## BaTiO3 perovskite with 1 Ba→K and 1 Ti→Nb substitutions per 8 formula units, single SQS realization, stress-free, space group Cm, pseudocubic a ≤ b ≤ c, single-domain, 0 K, fixed-strain (clamped) response
GGA-PBEsol results
remark: the same calculation in r2SCAN+rVV10 missed its lab check; the cell is polar, so this may be a frozen ferroelectric's response
b-axis large-signal dielectric constant κ for a ±1 MV/cm field swing: 74.0
electric-field-induced polarisation at 1 MV/cm along the stiffer of +b and −b: 4.84 μC cm⁻²
energy storage density at 1 MV/cm along b, in the stiffer direction: 2.27 J/cm³
electric-field-induced polarisation under 1 MV/cm in the more polarisable sense of the b axis: 8.08 μC cm⁻²
charged energy density for a b-axis field of 1 MV/cm with the dielectrically softer polarity: 4.37 J/cm³